First-principles data

Crystal; Theory; Remark; log10 of the forward rate constant in s⁻¹ at 200 °C; log10 of the forward rate constant in s⁻¹ at 300 °C; log10 of the forward rate constant in s⁻¹ at 400 °C; log10 of the reverse rate constant in s⁻¹ at 300 °C, per site at unit coverages
CNH(a) → NH(a) + C(a) on the ruthenium (10-11) surface; harmonic transition-state theory on r²SCAN+rVV10//rev-vdW-DF2; the same calculation in rev-vdW-DF2 missed its lab check on barriers; 4.4; 5.9; 6.9; -5.8